(0001)-oriented wurtzite-phase ZnO, surface-hydroxylated to 5.6 bridging OH groups/nm², surface Zn atom (bonded to 3 O, and to N of the adsorbate; 1.2 Å below the adsorbate-free surface's top heavy atom; one of 2 alike) beside the adsorbed product of the step O-H* + Sn(tBu)(NMe2)3 → O-Sn(tBu)(NMe2)2* + HNMe2, surface coverage 0.92 nm⁻² by PBEsol ΔSCF on r²SCAN+rVV10 geometries (remark: its lab check passed, but had no case like this; the slab has an unscreened polarization field; the slab's own field lowers the top's lines by roughly 0.2 eV against the substrate's; its calibration, in a metal, may not carry over; the product may have lower forms) → Zn 2p3/2 binding energy (referenced to the vacuum level of the adsorbate-free surface, calibrated to one measured line) 1024.13 eV
pristine tungsten (110) substrate, Zn atom (bonded to 4 W of the surface) of the adsorbed product of the step ZnEt* → Zn* + Et* (earlier: ZnEt2 dissociates at its bond to Et), surface coverage 0.88 nm⁻² by r²SCAN ΔSCF on r²SCAN+rVV10 geometries (remark: its lab check passed, but had no case like this; its calibration, in a metal, may not carry over; the product may have lower forms) → Zn 2p3/2 BE (vs. EF, one-point calibration to experiment) 1021.03 eV